First-principles data

Task: estimate the r2SCAN+rVV10 result for a surface Hf atom (bonded to 3 O, 3 F and H, and to C and Zn of the adsorbate; 2.6 Å below the adsorbate-free surface's top heavy atom) beside intact adsorbed ZnEt2 on HfO2 (amorphous, 6.7 surface F per nm²) (coverage 0.84 per nm²) (remark: one small patch, and a learned potential made the glass; the surface is metastable, as it has a lower form; a bond of the surface opens).
Answer: distance from surface Hf to the bonded Zn atom of the adsorbate 2.94 angstrom